First-principles data

r2SCAN+U run on LaNiO3 [R-3c] finished: σ_abs/V for a small spherical nanoparticle in water at λ = 400–700 nm = 17 μm²/μm³, σ_abs/V for a small spherical nanoparticle in water at λ = 700–1350 nm = 17 μm²/μm³
r²SCAN run on In1 Pt1 Sr2 [Amm2] finished: σ_abs/V for a small spherical nanoparticle in water at λ = 400–700 nm = 28 μm²/μm³, σ_abs/V for a small spherical nanoparticle in water at λ = 700–1350 nm = 9.9 μm²/μm³
r²SCAN run on Cu3 Mg9 Y1 [C2/m] finished: σ_abs/V for a small spherical nanoparticle in water at λ = 400–700 nm = 15 μm²/μm³, σ_abs/V for a small spherical nanoparticle in water at λ = 700–1350 nm = 3.7 μm²/μm³
r²SCAN run on Ni1 Y5 Zn4 [P4/mmm] finished: σ_abs/V for a small spherical nanoparticle in water at λ = 400–700 nm = 17 μm²/μm³, σ_abs/V for a small spherical nanoparticle in water at λ = 700–1350 nm = 8.3 μm²/μm³
r²SCAN run on full-Heusler Ru2VGe finished: σ_abs/V for a small spherical nanoparticle in water at λ = 400–700 nm = 5.3 μm²/μm³, σ_abs/V for a small spherical nanoparticle in water at λ = 700–1350 nm = 1.5 μm²/μm³
r²SCAN run on Au1 Ge2 Pd7 [I4/mmm] finished: σ_abs/V for a small spherical nanoparticle in water at λ = 400–700 nm = 19 μm²/μm³, σ_abs/V for a small spherical nanoparticle in water at λ = 700–1350 nm = 4.9 μm²/μm³
r²SCAN run on spinel CuRh2Se4 finished: σ_abs/V for a small spherical nanoparticle in water at λ = 400–700 nm = 13 μm²/μm³, σ_abs/V for a small spherical nanoparticle in water at λ = 700–1350 nm = 4.3 μm²/μm³
r²SCAN run on In1 La3 Mg2 Pd3 [Amm2] finished: σ_abs/V for a small spherical nanoparticle in water at λ = 400–700 nm = 23 μm²/μm³, σ_abs/V for a small spherical nanoparticle in water at λ = 700–1350 nm = 6.0 μm²/μm³
r²SCAN run on La2 P1 Ru1 [Amm2] finished: σ_abs/V for a small spherical nanoparticle in water at λ = 400–700 nm = 16 μm²/μm³, σ_abs/V for a small spherical nanoparticle in water at λ = 700–1350 nm = 4.7 μm²/μm³
r²SCAN run on TiCuGeAs [P4/nmm] finished: σ_abs/V for a small spherical nanoparticle in water at λ = 400–700 nm = 11 μm²/μm³, σ_abs/V for a small spherical nanoparticle in water at λ = 700–1350 nm = 4.3 μm²/μm³
r²SCAN run on Ga2 La5 Ru3 [I2_13] finished: σ_abs/V for a small spherical nanoparticle in water at λ = 400–700 nm = 12 μm²/μm³, σ_abs/V for a small spherical nanoparticle in water at λ = 700–1350 nm = 4.0 μm²/μm³
r²SCAN run on Al3 Hf2 Rh1 [P6_3/mmc] finished: σ_abs/V for a small spherical nanoparticle in water at λ = 400–700 nm = 15 μm²/μm³, σ_abs/V for a small spherical nanoparticle in water at λ = 700–1350 nm = 5.6 μm²/μm³